Calculated properties

r²SCAN run on Si₂Zr (space group Cmcm), B interstitial migration, B sits on an Si site and kicks that Si out at equilibrium, highest saddle for migration in the (010) plane, coordination 2 Si, 1 Zr, off-site Si host atoms finished: closest B-Si contact = 1.85 angstrom, closest B-Zr contact = 2.35 angstrom, distance from B to the nearest ideal Si lattice site (vacant) = 1.09 angstrom, jump length λ of the boron atom = 2.32 angstrom